Computed values

crystal & symmetry & theory & result \\
\hline
trigonal HfGe2N4 & No. 164 & HSE06 & computed direct band gap 2.68 eV \\
tetragonal SrSiF6 & No. 132 & r²SCAN & magnetization M 0.00 Bohr magnetons per atom \\
monoclinic IrPS & No. 14 & HSE06 & bandgap calculated with the HSE06 hybrid functional 0.00 eV \\
spinel Y2MgTe4 & - & r²SCAN+rVV10 & ρ 4.86 g/cm³; E_compound − E_competing phases 12 meV atom⁻¹; atomisation energy per atom 4.42 eV/atom \\